Simulation summary

crystal; symmetry; functional; magnetization M [Bohr magnetons per atom]
RbLiSe; P4/nmm; DFT-r2SCAN; 0.00